Computed values

Sr-Hf co-doped wurtzite GaN with 4.17% Sr and 4.17% Hf on the cation sites, zero stress, single Ga44Sr2Hf2N48 SQS, homogeneous polarization switching via the nonpolar h-BN-like phase | PBEsol (remark: not checked against measurements) | switching barrier: 405.2 meV per formula unit | energy of the reversed state relative to the start, with the dopants left in place: 6.0 meV per formula unit | spontaneous polarization (half the charge switched along c): 128.6 μC/cm²
cubic diamond (C), substitutional mercury impurity, charge -1, spin 1/2, about C3v symmetry, nucleus: C with 3 C at 1.49 Å and 1 Hg at 1.96 Å, with the most spin | HSE06 | principal ¹³C hyperfine value (smallest in size): 15.6 MHz | principal ¹³C hyperfine value (middle in size): 15.6 MHz | principal ¹³C hyperfine value (largest in size): 174 MHz | core-polarization part of the isotropic ¹³C hyperfine coupling: -64.4 MHz
gas-phase abstraction Ir(EtCp)(CO)2 + H → Ir(cyclo[C(CH2CH2)CHCHCHCH])(CO)2 + H2 | transition-state theory with Eckart tunneling on PW6B95-D3(BJ)//ωB97X-D3(BJ) (remark: not checked against measurements) | log10 of the rate constant in cm³ molecule⁻¹ s⁻¹ (100 °C, high-pressure limit): -15.1 | log10 of the rate constant in cm³ molecule⁻¹ s⁻¹ (200 °C, high-pressure limit): -14.2 | log10 of the rate constant in cm³ molecule⁻¹ s⁻¹ (300 °C, high-pressure limit): -13.6 | log10 of the rate constant in cm³ molecule⁻¹ s⁻¹ (400 °C, high-pressure limit): -13.2
aqueous-phase scission of the gallium–phosphorus bond in Ga(OH)2(H2O)-PH2 (a molecular model for GaP) by H3PO4, no explicit water beyond the model, etchant concentration 1 mol·L⁻¹, initial binding of the new group at the metal | ωB97M-V/C-PCM//B3LYP-D4 (remark: this method missed its lab check; no saddle was found, so a constrained structure stands in for it; in ωB97M-V/SMD it lies below a neighboring minimum, so is no barrier from that side; includes the metal's uptake of water; the metal may hold too few waters) | Gibbs energy of the third transition state relative to the separated reactants (Ga-P breaks, 25 °C): -23.1 kJ/mol
O interstitial near the polar-face interfaces of SiO2 on 4H-SiC, model 3, 4.6 Å into 4H-SiC from interface 1, Si face (0001) of 4H-SiC against SiO2, bonded to 1 C + 1 Si at charge 0 and to 3 Si at charge -2 | r2SCAN (remark: one site in one model; shallow levels aren't counted) | stable charge with the Fermi level at the VBM of 4H-SiC: 0.00 e | stable charge with the Fermi level at the CBM of 4H-SiC: -2 e
baddeleyite (ZrO2), substitutional manganese on the zirconium site, charge -2, spin 5/2, about C1 symmetry, nucleus: O with 2 Zr at 1.98 to 2.01 Å and 1 Mn at 2.24 Å, 2.24 Å from the atom with the most spin | HSE06 | isotropic ¹⁷O hyperfine coupling a: -6.65 MHz | axial ¹⁷O hyperfine coupling b (A∥ = a + 2b): -1.30 MHz | quadrupole coupling eQVzz/h of ¹⁷O: 0.61 MHz | field-gradient asymmetry η: 0.71 | net spin on the atom (in its Voronoi cell): 0.042 electrons | net s spin on the atom (in its PAW sphere): 0.004 electrons
perovskite polymorph of GdScO3, film orientation: (111), biaxial strain: 0%, SG: P21/c, axes: pseudocubic a ≤ b ≤ c, T: 0 K, single domain, constant strain | PBEsol (remark: not checked against measurements; functionals give different space groups) | lowest principal static permittivity: 23.9 | middle principal static permittivity: 30.8 | highest principal static permittivity: 33.6
Bi at the Σ3 (112)[1-10] symmetric tilt grain boundary of bcc Mo, one impurity atom per 0.73 nm² | PBEsol (remark: the same calculation in r2SCAN missed its lab check) | segregation energy from a substitutional site in bulk Mo (negative if bound) (most stable site): -0.44 eV
β-Si3N4(0001) surface with 6.0 Si-H and 6.0 NH groups per nm², etch step (*N)2(*NH)SiH + HF(g) + H2O(g) → (*N)(*NH)SiHF + *NH + H2O(g) (HF breaking the Si-N back bond (to *N), with H2O as the proton's relay), lateral cell size: 1.50 nm² | rev-vdW-DF2//r²SCAN+rVV10 (remark: r2SCAN+rVV10 missed its lab check on barriers) | activation barrier (from the adsorbed state): 0.89 eV | transition-state energy (relative to the separated reactants): -0.03 eV | reverse barrier (from the adsorbed products): 0.16 eV
TaC in No. 225, Br bound to the Ta vacancy, Br in a Ta vacancy surrounded by 5 Ta and 9 C, C host atoms displaced from ideal sites, vacancy creation included, Br supplied by HBr decomposition to H2, removed Ta to pure Ta | r²SCAN+rVV10 on rescaled r²SCAN geometries (remark: not checked against measurements) | solution energy (without zero-point energy): 9.39 eV | solution energy (with zero-point energy from r2SCAN): 9.41 eV
rutile SnO2 in P42/mnm, Ga on Sn's site next to Sb on Sn's site, charge +1, spin 1/2, about Cs symmetry, nucleus: Ga with 6 O at 1.96 to 2.16 Å, part of the defect, 2.16 Å from the atom with the most spin | PBEsol on HSE06 geometries (remark: the isotropic part lacks core polarization) | isotropic ⁶⁹Ga hyperfine coupling a: -38.8 MHz | axial ⁶⁹Ga hyperfine coupling b (A∥ = a + 2b): 0.43 MHz
N vacancy near the interface of SiO2 on the polar faces of Al0.25Ga0.75N, Al0.25Ga0.75N side of interface 2, the N-face (000-1) of Al0.25Ga0.75N facing SiO2, 5.8 Å in, 2 Al and 2 Ga neighbours | TASK (remark: one site in one model; includes a wider rearrangement of the stack; the same calculation in HSE06 missed its lab check) | effective correlation energy U (charge +1): 2.74 eV | effective correlation energy U (charge 0): 0.21 eV
Ru(cyclo[CH2CHCHCHCHCH]) adsorbed on Ru/Si-terminated CsCl-type RuSi(110) precovered with 14.4 Si per nm², 0.97 nm² cell | rev-vdW-DF2 (remark: this method missed its lab check on clean surfaces) | formation energy (against Ru(s), CH4(g) and H2(g)): 5.16 eV | change in adsorption energy from the clean surface (positive if weaker): -1.00 eV
w-AlN, substitutional germanium on the aluminum site complexed with substitutional scandium on the aluminum site, charge 0, spin 1/2, about C1 symmetry, nucleus: Al with 4 N at 1.88 to 1.89 Å, 3.17 Å from the atom with the most spin | HSE06 (remark: this charge is never the stable one; the isotropic part lacks core polarization) | isotropic ²⁷Al hyperfine coupling a: 31.9 MHz | axial ²⁷Al hyperfine coupling b (A∥ = a + 2b): 2.05 MHz
Y,P-codoped polar orthorhombic HfO2 (Pca2₁) with 6.25% Y and 6.25% P on the cation sites, stress-free, Hf28Y2P2O64 SQS supercell, one configuration | LDA (remark: not checked against measurements) | lattice constant a: 5.206 Å | lattice constant b: 5.008 Å | lattice constant c: 5.039 Å
Ga7AlAs8 in F-43m, interstitial Ar, an ordered alloy | r2SCAN | Bader charge of the Ar atom (defect charge 0): -0.19 e